DFT-PBEsol predicts that CuGa2Pt4Re (R-3m, rhombohedral) has an atomic volume of 14.5 Å³/atom.